## TbNi2B2C in #139
HSE12 results
N(E) within ~0.2 eV of E_F: 0.245 states/eV per atom
electron spin polarization in an energy window around E_F: 26.87 %
max. atomic spin moment m_s: 5.993 Bohr magnetons

## PdAg5 in #65, Ni substituting for Pd, substitution level 1/6
r2SCAN+rVV10 results
substitution energy: 1.21 eV